{"formula": "gallium volume diffusion in crystalline fcc aluminum", "xc": "RPBE", "remark": "the same calculation in r2SCAN missed its lab check", "relative energy of substitutional Ga, referenced to the most stable Ga state there [eV]": 0.00, "ΔE(Ga_Al–V_Al) vs. the lowest-energy Ga configuration there [eV]": 0.56}